| Formula | Space group | System | Functional | Remark | Result |
|---|---|---|---|---|---|
| Sc5C | R-3m | - | r²SCAN+D3(BJ) | - | density of states within about 0.2 eV of the Fermi level 1.379 states/eV per atom |
| TaRuCo | P6_3/mmc | - | r²SCAN | - | density of states within about 0.2 eV of the Fermi level 0.597 states/eV per atom; shear modulus (Hill average) 115.6 GPa; Young's modulus (Hill average) 304.8 GPa; elastic constant C11 486.4 GPa; elastic constant C12 199.6 GPa; elastic constant C13 163.6 GPa |
| Au2Cu2Sn(100) slab | P4/mbm | 10.4 Å thick | HSE06 | - | density of states within about 0.2 eV of the Fermi level 0.234 states/eV per atom |
| Au2Sb(0001) slab | P6_3/mmc | 4.3 Å thick | r²SCAN | doubtful | density of states within about 0.2 eV of the Fermi level 0.615 states/eV per atom |
| Al2C(11-20) slab | P-3m1 | 6.2 Å thick | LDA | - | density of states within about 0.2 eV of the Fermi level 0.214 states/eV per atom |
| Sr6GeN2(110) slab | C2/m | 9.5 Å thick | r²SCAN+SOC | - | density of states within about 0.2 eV of the Fermi level 0.591 states/eV per atom |
| Fe8Si(101) slab | I4/mmm | 12.5 Å thick | HISS | - | density of states within about 0.2 eV of the Fermi level 0.279 states/eV per atom; spin polarisation near the Fermi level -24.48 %; largest spin moment on one atom 3.189 μB |
| AgZn4 | C2/m | (001) surface, 16.5 Å film | r²SCAN+SOC | doubtful | density of states within about 0.2 eV of the Fermi level 0.251 states/eV per atom |
| LaCuRhGe2 | I-4m2 | (100) surface, 8.4 Å film | r²SCAN+SOC | - | density of states within about 0.2 eV of the Fermi level 0.565 states/eV per atom |
| BaAgGaGe2(100) slab | I-4m2 | 4.6 Å thick | LDA | - | density of states within about 0.2 eV of the Fermi level 0.520 states/eV per atom |
| CaSn4Se6(100) slab | Cmm2 | 8.7 Å thick | PBEsol | - | density of states within about 0.2 eV of the Fermi level 0.426 states/eV per atom |
| Ba4CaZn | P4/mmm | - | r²SCAN | - | density of states within about 0.2 eV of the Fermi level 1.405 states/eV per atom |
| WNiSi(001) slab | Pnma | 10.4 Å thick | r²SCAN | - | density of states within about 0.2 eV of the Fermi level 0.565 states/eV per atom |
| Zn2Ga2Al3(100) slab | C2/m | 22.8 Å thick | r²SCAN+SOC | - | density of states within about 0.2 eV of the Fermi level 0.341 states/eV per atom |
| Pd2ZnIn2 | - | thin film exposing the (100) face, ca. 10 Å thick, in the ordered crystal's own setting | HISS+SOC | - | density of states within about 0.2 eV of the Fermi level 0.347 states/eV per atom |
| SrAuP(100) slab | I4_1md | 10.7 Å thick | SG4 | - | density of states within about 0.2 eV of the Fermi level 0.267 states/eV per atom |
| ZrCu2Ga(110) slab | Fm-3m | 6.5 Å thick | r²SCAN+SOC | - | density of states within about 0.2 eV of the Fermi level 0.565 states/eV per atom |
| L12 TaCo3 | Pm-3m | - | r²SCAN | - | density of states within about 0.2 eV of the Fermi level 0.701 states/eV per atom; mean Fermi velocity 3.035 10⁵ m/s |
| KAgF3(100) slab | Pnma | 9.2 Å thick | r²SCAN+rVV10 | - | density of states within about 0.2 eV of the Fermi level 0.242 states/eV per atom |
| VMoNbS6 | Cm | nanosheet, 2 layers thick | r²SCAN | - | density of states within about 0.2 eV of the Fermi level 0.356 states/eV per atom |
| LiYCu2P2(10-10) slab | P-3m1 | 10.2 Å thick | PBEsol | - | density of states within about 0.2 eV of the Fermi level 0.144 states/eV per atom |
| ordered HfSb0.25As0.25P0.5 | P-6m2 | - | v2-sregTM | - | density of states within about 0.2 eV of the Fermi level 0.215 states/eV per atom |
| Y3ScAg2 | P4/mmm | - | rMS-RPBEl | - | density of states within about 0.2 eV of the Fermi level 1.002 states/eV per atom |
| CaAg2Ga | R-3m | - | PBEsol | - | density of states within about 0.2 eV of the Fermi level 0.375 states/eV per atom; mean Fermi velocity 8.632 10⁵ m/s; shear modulus (Hill average) 23.60 GPa; Young's modulus (Hill average) 60.03 GPa; elastic constant C11 126.1 GPa; elastic constant C12 51.82 GPa |